DFT results

Calculations on hexagonal IrZn2Ga (P6_3/mmc, No. 194) with DFT (r2SCAN) yield a ρλ figure of merit along the worst transport axis of 13.4 ×10⁻¹⁶ Ω m².

With DFT (r2SCAN), we obtain for hexagonal CaPt4Ga6 (P-6m2, No. 187) a ρλ figure of merit along the worst transport axis of 19.8 ×10⁻¹⁶ Ω m².

With DFT (r2SCAN), we obtain for Ru2RhPt (P4mm) a ρλ figure of merit along the worst transport axis of 7.01 ×10⁻¹⁶ Ω m².

Calculations on hexagonal Ti6NiGe2 (P-62m, No. 189) with DFT (r2SCAN) yield a ρλ figure of merit along the worst transport axis of 50.0 ×10⁻¹⁶ Ω m².

With DFT (r2SCAN), we obtain for tetragonal Sc2Pt4GaSi3 (P-4m2, No. 115) a ρλ figure of merit along the worst transport axis of 16.2 ×10⁻¹⁶ Ω m².

With DFT (r2SCAN), we obtain for CaCuAg2Al2 (Cmmm) a ρλ figure of merit along the worst transport axis of 21.7 ×10⁻¹⁶ Ω m².

With DFT (r2SCAN), we obtain for trigonal PdCu3Au7 (P3m1, No. 156) a ρλ figure of merit along the worst transport axis of 15.9 ×10⁻¹⁶ Ω m².

With DFT (r2SCAN), we obtain for rhombohedral Mg4Pd5Sb4 (R3m, No. 160) a ρλ figure of merit along the worst transport axis of 28.2 ×10⁻¹⁶ Ω m².

With DFT (r2SCAN), we obtain for La2Sc2Ge2H (I4/mmm) a ρλ figure of merit along the worst transport axis of 63.1 ×10⁻¹⁶ Ω m² and a spin polarization of the current of 51 %.

With DFT (r2SCAN), we obtain for monoclinic Rh3IrSn4 (Pm, No. 6) a ρλ figure of merit along the worst transport axis of 29.5 ×10⁻¹⁶ Ω m².

With DFT (r2SCAN), we obtain for rhombohedral TaCo3 (R-3m, No. 166) a ρλ figure of merit along the worst transport axis of 19.8 ×10⁻¹⁶ Ω m² and a spin polarization of the current of -16 %.

With DFT (r2SCAN), we obtain for CeEuV2O8 (I-4m2) a ρλ figure of merit along the worst transport axis of 391 ×10⁻¹⁶ Ω m² and a spin polarization of the current of 100 %.